## InAsS$_{4}$ in I$\bar{4}$, ruthenium incorporated on the arsenic sublattice, substitution level 1/5
rSCAN results
net spin moment of the cell: 1 μB
largest spin moment on one atom: 0.495 μB

## lanthanum zirconium oxide La$_{4}$Zr$_{3}$O$_{12}$ in R$\bar{3}$, nitrogen incorporated on the oxygen sublattice (4-fold site), substitution level 1/24
r2SCAN results
net spin moment of the cell: 1 μB
largest spin moment on one atom: 0.704 μB

## 15R-SiC, vanadium incorporated on the silicon sublattice (site 5 of 5), substitution level 1/35
PBEsol results
net spin moment of the cell: 1 μB
largest spin moment on one atom: 0.741 μB

## 3R beta-CuCNS in R3m, V substituting for Cu, 6.25% V
r2SCAN results
net spin moment of the cell: 4 μB

## barium calcium sulfide Ba$_{2}$CaS$_{3}$ in P$\bar{3}$m1, antimony incorporated on the sulfur sublattice (next to 3 Ba and 3 Ca), substitution level 1/12
mBJ results
net spin moment of the cell: 1 μB
largest spin moment on one atom: 0.304 μB

## 3R-MoS$_{2}$, rhodium incorporated on the molybdenum sublattice, 14.3% Rh doping
rVV10 results
net spin moment of the cell: 0.993 μB
largest spin moment on one atom: 0.263 μB

## Ge$_{5}$C in P$\bar{3}$m1, neutral carbon self-interstitial, calculated in a cell of 36 atoms
r2SCAN results
remark: doubtful: the moment doesn't fit the electron count, so bands are partly filled on this k-mesh
net spin moment of the cell: 0.625 μB
largest spin moment on one atom: 0.318 μB

## strontium oxide SrO$_{2}$ in Cmcm, rubidium incorporated on the strontium sublattice, substitution level 1/12
mBEEF results
net spin moment of the cell: 1 μB
largest spin moment on one atom: 0.248 μB

## zirconium titanium sulfide Zr$_{2}$TiS$_{6}$ in P$\bar{3}$m1, neutral sulfur vacancy (site 1 of 3), calculated in a cell of 36 atoms
PBEsol+SOC results
remark: doubtful: the moment doesn't fit the electron count, so bands are partly filled on this k-mesh
net spin moment of the cell: 1.81 μB
largest spin moment on one atom: 0.493 μB
largest orbital moment on one atom, in size: 0.009 μB

## barium yttrium fluoride BaYF$_{5}$ in P4/mmm, neutral yttrium vacancy, calculated in a cell of 28 atoms
WC results
net spin moment of the cell: 3 μB
largest spin moment on one atom: 0.308 μB

## alpha-quartz GeO$_{2}$, palladium incorporated on the germanium sublattice, substitution level 1/9
r2SCAN+rVV10 results
net spin moment of the cell: 2 μB
largest spin moment on one atom: 0.885 μB

## RbCd4P2As in R-3m, neutral P vacancy, 32-atom cell
r2SCAN results
remark: doubtful
net spin moment of the cell: 0.335 μB
largest spin moment on one atom: 0.020 μB